Calculated properties

amorphous In-Ga-Zn oxide (In:Ga:Zn = 2:1:2), In atom (with a share of the trapped electrons; neighbours O at 2.14, 2.15, 2.20 and 2.34 Å; nearest metal Ga at 2.69 Å; 1.87 Å from the defect) at an O vacancy holding one H (charge -1; as H on metal; the missing O was bonded to 1 In, 1 Ga and 2 Zn; nearest metals Ga at 1.5 Å, In at 1.9 Å, Zn at 2.2 Å, In at 3.0 Å and In at 3.6 Å) by LAK on r²SCAN geometries (remark: such values missed their lab check, which had only other elements; a learned potential made the glass; metals trap two of the electrons, and in HSE06 such forms are almost never as stable as charge +1) -> ¹¹⁵In quadrupolar coupling constant C_Q -266 MHz, electric-field-gradient (EFG) asymmetry η 0.65
Si(110) with one H on every top Si atom after H→F exchange of 4.8 per nm², reaction H(surface) + HF(g) → F(surface) + H2(g), 1.25 nm² cell by RPBE//r²SCAN+rVV10 (remark: r2SCAN+rVV10 missed its lab check on metals) -> mean ΔE_rxn from zero up to this coverage -0.82 eV, coverage-averaged reaction energy, 2.4 nm⁻² → this coverage -0.81 eV
dissociative ionization of gas-phase FeCl₃ by electron impact to give FeCl₂⁺ + Cl + 2e⁻ by CCSD(T)//ωB97X-D3(BJ) (remark: not checked against measurements) -> thermodynamic threshold energy at 0 K 12.54 eV
amorphous hydrogenated silicon carbonitride (a-SiCN:H) containing 39 at.% hydrogen (Si₃₆N₂₂C₂₈H₅₄ model), reaction Si-CH3 + HF → Si-F + CH4 of one molecule with one Si-CH3 bond, mean over 3 typical bonds by r²SCAN+rVV10 (remark: barely checked against measurements; the glass is a bond-switching model; probably about 0.2 eV too low, to judge by coupled cluster on molecules) -> ETS (vs. free gas + empty glass) 1.41 eV, ETS − E(lowest state of the molecule beside the bond) 1.69 eV